First-principles data

Cu3O4 (copper oxide) (C2/m) / r²SCAN+rVV10 / shear modulus 38 GPa / Young's modulus 105 GPa
MnBO3 (C2/c) / r²SCAN+U / shear modulus 75.7 GPa / Young's modulus 196 GPa
KZn4P3 (R-3m) / r²SCAN+rVV10 / shear modulus 37 GPa / Young's modulus 92 GPa
CsYO2 (cesium yttrium oxide) (P6_3/mmc) / r²SCAN+rVV10 / shear modulus 46 GPa / Young's modulus 118 GPa